Computed values

DFT-r2SCAN gives interstitial bromine diffusion in W (tungsten) [Pm-3n, No. 223] (at the highest saddle for diffusion in three dimensions, Br next to 5 W, host W displaced off the lattice sites) a ħω of Br (softer of two modes perpendicular to the path, fixed host) of 32 meV and a ħω of Br (stiffer of two modes perpendicular to the path, fixed host) of 51 meV.

DFT-r2SCAN gives interstitial bromine diffusion in TiAlN2 [I41/amd, No. 141] (at rest Br takes a site of N and pushes that atom out, at the highest saddle for diffusion in three dimensions, Br next to 4 N and 2 Al and 2 Ti, host Al displaced off the lattice sites) a ħω of Br (softer of two modes perpendicular to the path, fixed host) of 37 meV and a ħω of Br (stiffer of two modes perpendicular to the path, fixed host) of 44 meV.